r2SCAN meta-GGA predicts that Li2 Pa1 Se4 Ti1 (P2/m) has a N(EF) of 0.037 per eV per atom.
r2SCAN meta-GGA gives Ag3 Sn2 Sr2 (C2/m) a N(EF) of 0.24 per eV per atom.
r2SCAN meta-GGA gives BaSr2Cd4 (Immm) a N(EF) of 0.89 per eV per atom.
r2SCAN meta-GGA gives Cu2 Rh1 Zr1 (I4̄m2) a N(EF) of 0.43 per eV per atom.
r2SCAN+rVV10 predicts that Co5 La12 Rh1 (C2/m) has a N(EF) of 1.00 per eV per atom.
r2SCAN meta-GGA predicts that Au4 La3 Ni2 (C2/m) has a N(EF) of 0.72 per eV per atom.
r2SCAN meta-GGA predicts that Ca2 Ga3 (Fdd2) has a N(EF) of 0.36 per eV per atom.
r2SCAN meta-GGA gives Au12 Cu3 Zn1 (P4/mmm) a N(EF) of 0.28 per eV per atom.
r2SCAN meta-GGA gives Nb14WPt (Cmmm) a N(EF) of 0.90 per eV per atom.
r2SCAN meta-GGA gives Dy1 Ge2 Pt2 (I4/mmm) a N(EF) of 0.47 per eV per atom.
r2SCAN meta-GGA predicts that La5CoAu2 (Pbam) has a N(EF) of 1.09 per eV per atom.
r2SCAN meta-GGA predicts that Ac1 C2 (I4/mmm) has a N(EF) of 0.32 per eV per atom.